Computed values

MnNi2S6 (space group C2/m) | HISS | maximum local spin moment: 3.468 μB
Cs2CuAuCl2Br4 (space group I4/mmm), (100) surface, 11.2 Å film | DFT (PBEsol) | electron affinity: 5.25 eV
Mg-Pt-Al compound MgPt$_2$Al (space group #139) | DFT (r2SCAN) | DOS near E$_F$ (about ±0.4 eV): 0.276 states/eV per atom
Ca2MnWN4 (space group Pmn21), neutral N vacancy (site 2 of 3), 32-atom cell | DFT (r2SCAN) | total spin magnetic moment of the cell: 1 μB | maximum local spin moment: 4.000 μB
V-Mo-Ru compound V$_2$MoRu$_3$ (space group #123), neutral Ru vacancy (14-fold site), 24-atom cell, from the pure elements | DFT (r2SCAN) | E$_f$: 1.70 eV
Cr-Fe compound Cr$_5$Fe$_3$ (space group #65) | DFT (r2SCAN) | lattice constant a: 2.845 Å | length of lattice vector b: 3.985 Å | unit-cell edge length c: 16.07 Å | mass density: 7.792 g/cm³ | ⟨d$_{NN}$⟩: 2.447 Å | shortest nearest-neighbor distance: 2.446 Å
SrCaScCuO6 (space group F-43m) | DFT (r2SCAN) | DOS near E$_F$ (about ±0.4 eV): 0.415 states/eV per atom
yttrium niobium silicide (YNbSi) (space group #129), substitutional Ta on the Nb site, 1 in 8 | DFT (r2SCAN) | DOS near E$_F$ (about ±0.4 eV): 0.750 states/eV per atom
Cd$_4$Zn$_2$Se$_5$Te (space group #8), neutral Zn vacancy (next to 3 Se and 1 Te), 36-atom cell, from the pure elements | BLYP (remark: doubtful: it includes the strain energy of another functional's geometry) | E$_f$: 2.72 eV
Cs$_2$PbF$_2$Cl$_2$(100) slab (space group #139), 4.9 Å film | hybrid DFT (HSE06) | surface formation energy: 0.13 J m-2
magnesium zinc oxide (Mg$_3$Zn$_4$O$_7$) (space group #5) | BEEF-vdW | theoretical largest energy gap near the Fermi level: 2.024 eV | theoretical highest occupied to lowest unoccupied eigenvalue gap: 2.024 eV
niobium telluride (Nb$_3$Te$_2$) (space group #139) | DFT-LDA | DOS near E$_F$ (about ±0.4 eV): 0.579 states/eV per atom